First-principles data

compound; symmetry; theory; near-Fermi-level density of states (DOS, window half-width ≈ 0.2 eV) [states/eV per atom]
Sc₆LuGaO; F-43m; DFT-r2SCAN; 0.622